Within r²SCAN, the terbium nickel phosphide TbNi₂P₂ (I4/mmm) (remark: 4f moments left out) is found to have a net spin moment of 0.0 μB/atom.